## RhCo$_{2}$Ni$_{3}$Al$_{6}$ [P4mm], Ge incorporated on the Al sublattice (site 4 of 6), 1 in 24
BEEF-vdW results
remark: doubtful
total spin magnetic moment of the cell: 2.157 μB

## Zn$_{3}$Mo$_{2}$O$_{9}$ [P2$_{1}$/m], Re incorporated on the Zn sublattice (site 3 of 3), 1 in 6
DFT (LDA) results
total spin magnetic moment of the cell: 1 μB
maximum local spin moment: 0.716 μB

## sodium hexafluorozirconate [P-31m], neutral missing Na atom, 27-atom cell
DFT-PBEsol results
total spin magnetic moment of the cell: 1 μB
maximum local spin moment: 0.160 μB

## In$_{2}$PbF$_{4}$, neutral Pb-on-In antisite in a sheet, 28-atom cell
DFT-PBEsol results
remark: doubtful
total spin magnetic moment of the cell: 0.333 μB
maximum local spin moment: 0.036 μB

## SnGeSi2O8 [P-4], N substituting for O (next to 1 Si), 1 in 16
PBEsol+SOC results
total spin magnetic moment of the cell: 1 μB
maximum local spin moment: 0.561 μB
largest magnitude of the atomic orbital moment μ$_{L}$: 0.000 μB

## strontium oxychloride [P6$_{3}$mc], neutral missing Cl atom (4-fold site), 44-atom cell
r2SCAN+D4 results
total spin magnetic moment of the cell: 1 μB
maximum local spin moment: 0.025 μB

## Hf$_{2}$ZrN$_{4}$ [Cmcm], neutral missing N atom (next to 3 Hf and 2 Zr), 42-atom cell
AM05 results
remark: doubtful
total spin magnetic moment of the cell: 0.003 μB
maximum local spin moment: 0.000 μB

## triclinic La$_{2}$W$_{2}$O$_{9}$, Ba incorporated on the La sublattice (site 2 of 2), 1 in 4
DFT (LDA) results
total spin magnetic moment of the cell: 1 μB
maximum local spin moment: 0.442 μB

## CrMn2SbO6 [P21/c], neutral Sb vacancy, 40-atom cell
DFT-PBEsol results
remark: not the ground state
total spin magnetic moment of the cell: 47 μB
maximum local spin moment: 4.056 μB

## Sr2AlNbO6 [Fm-3m], Cd substituting for Nb, 1 in 4
MS-PBEl results
total spin magnetic moment of the cell: 3 μB
maximum local spin moment: 0.263 μB

## SiSSe [C2/m], As substituting for S, 6.25% As
DFT (LDA) results
total spin magnetic moment of the cell: 1 μB
maximum local spin moment: 0.735 μB

## ilmenite cadmium metastannate, Er incorporated on the Sn sublattice, 1 in 8
DFT-PBEsol results
total spin magnetic moment of the cell: 4 μB
maximum local spin moment: 3.072 μB

## MgB$_{2}$C$_{2}$ [Pnnm], neutral C self-interstitial, 60-atom cell
DFT (LDA) results
remark: doubtful: the moment doesn't fit the electron count, so bands are partly filled on this k-mesh
total spin magnetic moment of the cell: 0.674 μB
maximum local spin moment: 0.107 μB

## ZrSSe [Pmn2$_{1}$], neutral missing S atom (site 2 of 2), 24-atom cell
SOGGA results
remark: doubtful: the moment doesn't fit the electron count, so bands are partly filled on this k-mesh
total spin magnetic moment of the cell: 1.774 μB
maximum local spin moment: 0.244 μB

## TiSn$_{3}$S$_{7}$Se [R3m], Bi incorporated on the Sn sublattice, 1 in 6
MVS results
remark: doubtful
total spin magnetic moment of the cell: 0.117 μB
maximum local spin moment: 0.012 μB

## monoclinic hafnium oxide, Mg incorporated on the Hf sublattice, 25% Mg
DFT-r2SCAN results
total spin magnetic moment of the cell: 2 μB
maximum local spin moment: 0.699 μB